Computed values

According to GGA-PBEsol, Sm$_3$IrIn$_5$ [P$\bar{6}$2m, hexagonal] has an elastic shear modulus of 45 GPa and a tensile modulus of 112 GPa. At the r²SCAN level, Ba$_2$LaCu$_3$O$_7$ [Pmmm, orthorhombic] shows an elastic shear modulus of 62 GPa and a tensile modulus of 160 GPa. At the r²SCAN level, Sc$_2$PN [P6$_3$/mmc, hexagonal] shows an elastic shear modulus of 85 GPa and a tensile modulus of 212 GPa. At the r²SCAN level, Ba$_2$PbTiO$_6$ [Pc, monoclinic] shows an elastic shear modulus of 55 GPa and a tensile modulus of 141 GPa. At the r²SCAN level, Y$_2$C [P$\bar{3}$m1, trigonal] shows an elastic shear modulus of 25 GPa and a tensile modulus of 66 GPa. According to r2SCAN+U, MgFe$_5$O$_9$ [P$\bar{1}$, triclinic] has an elastic shear modulus of 87 GPa and a tensile modulus of 226 GPa. According to r²SCAN, Mg3B2O2 [R-3m] has an elastic shear modulus of 118 GPa and a tensile modulus of 284 GPa. At the r2SCAN+rVV10 level, Lu2S3 [Pnma] shows an elastic shear modulus of 50 GPa and a tensile modulus of 128 GPa. At the r²SCAN level, Li$_3$PaO$_4$ [Pm$\bar{3}$n, cubic] shows an elastic shear modulus of 69 GPa and a tensile modulus of 183 GPa. At the r²SCAN level, Ba$_3$Sr$_2$Sc$_4$NbO$_{13}$ [P4/mmm, tetragonal] shows an elastic shear modulus of 67 GPa and a tensile modulus of 171 GPa. At the r2SCAN+rVV10 level, Tl$_2$HgCdInTa$_3$O$_{14}$ [P$\bar{1}$, triclinic] shows an elastic shear modulus of 74 GPa and a tensile modulus of 194 GPa. According to r2SCAN+rVV10, LaGaSi [I41md] has an elastic shear modulus of 56 GPa and a tensile modulus of 138 GPa. At the r2SCAN+D4 level, La4GeTe4 [Cmce] shows an elastic shear modulus of 27 GPa and a tensile modulus of 70 GPa. At the r²SCAN level, Nd$_6$CO$_7$ [P312, trigonal] shows an elastic shear modulus of 37 GPa and a tensile modulus of 99 GPa. According to r2SCAN+U, CaNi$_3$O$_6$ [R$\bar{3}$, rhombohedral] has an elastic shear modulus of 62 GPa and a tensile modulus of 159 GPa. According to r²SCAN, NiCr3Ru4(BO3)8 [P-1] has an elastic shear modulus of 109 GPa and a tensile modulus of 279 GPa. According to r2SCAN+D4, Ta$_4$WSe$_2$ [I4/mmm, tetragonal] has an elastic shear modulus of 47 GPa and a tensile modulus of 119 GPa. At the r²SCAN level, YIn$_2$SbO$_7$ [Cmcm, orthorhombic] shows an elastic shear modulus of 82 GPa and a tensile modulus of 214 GPa. According to r²SCAN, NaFe$_{10}$Co$_{12}$Bi$_2$ [P4/mmm, tetragonal] has an elastic shear modulus of 54 GPa and a tensile modulus of 136 GPa. According to r²SCAN, SrLaCo$_2$N$_2$ [P4$_2$/nnm, tetragonal] has an elastic shear modulus of 49 GPa and a tensile modulus of 129 GPa. At the r²SCAN level, Rb$_2$TiO$_3$ [Cmce, orthorhombic] shows an elastic shear modulus of 17 GPa and a tensile modulus of 43 GPa. According to r²SCAN, Co$_2$Pt$_3$ [I4/mmm, tetragonal] has an elastic shear modulus of 99 GPa and a tensile modulus of 260 GPa. According to r²SCAN, NiSiO$_3$ [P2$_1$/c, monoclinic] has an elastic shear modulus of 73 GPa and a tensile modulus of 185 GPa. At the r2SCAN+D4 level, Bi$_4$PtTe$_3$ [R$\bar{3}$m, rhombohedral] shows an elastic shear modulus of 18 GPa and a tensile modulus of 46 GPa. At the r2SCAN+U level, Ba$_2$Fe$_2$GeO$_7$ [P2$_1$, monoclinic] shows an elastic shear modulus of 34 GPa and a tensile modulus of 90 GPa. At the r²SCAN level, Ru$_4$ZnSi$_3$ [P4/mmm, tetragonal] shows an elastic shear modulus of 121 GPa and a tensile modulus of 314 GPa. According to r²SCAN, HfN$_2$ [Pa$\bar{3}$, cubic] has an elastic shear modulus of 116 GPa and a tensile modulus of 302 GPa. According to r²SCAN, Ti7MoN8 [Immm] has an elastic shear modulus of 188 GPa and a tensile modulus of 466 GPa. According to GGA-PBEsol, PbCu$_2$O$_2$ [C2/c, monoclinic] has an elastic shear modulus of 19 GPa and a tensile modulus of 51 GPa. According to r²SCAN, Sc2ZrN2 [Immm] has an elastic shear modulus of 108 GPa and a tensile modulus of 266 GPa. According to r2SCAN+rVV10, Mg$_3$SiTe [P6$_3$mc, hexagonal] has an elastic shear modulus of 19 GPa and a tensile modulus of 47 GPa. At the r²SCAN level, Nb$_4$SiC$_3$ MAX phase shows an elastic shear modulus of 136 GPa and a tensile modulus of 345 GPa.